Simulation summary

r2SCAN+rVV10 gives the reaction O-TaCl4* + H → O-TaCl3* + HCl (ligand's removal by a hydrogen atom; following O-H* + TaCl5 → O-TaCl4* + HCl; the grafted Ta is bonded to one O and one OH of the surface) on α-cristobalite SiO2(101) with a single-silanol density of 4.9 nm⁻² (simulation cell of area 1.63 nm²) a zero-point energy correction to the activation barrier from the adsorbed state of 0.01 eV, a ΔZPE (separated reactants → transition state) of 0.03 eV and a zero-point contribution to the reaction energy, with reactants and products each at infinite separation of 0.14 eV.